Crystal, Theory, Result
Al(CH3CH(CH2)CH3)2(N(CH3)2) adsorbed on Al/Sc-terminated Al3Sc(111), rev-vdW-DF2, C-N bond length within the adsorbate 1.48 Å
Ti(N(CH3)2)Cl2 adsorbed on Si/Ti-terminated C54-TiSi2(131) (axes a < b < c), rev-vdW-DF2, C-N bond length within the adsorbate 1.47 Å; longest Ti-Cl bond length within the adsorbate 2.41 Å